Ca4GeMn (space group P4/nmm) by r²SCAN => total magnetic moment per atom 0.00 μB per atom